- Ru [P63/mmc], [2-1-10] tensile deformation with full transverse and shear relaxation: RPBE (remark: not checked against measurements) ε_eng at peak tensile stress 12.5 %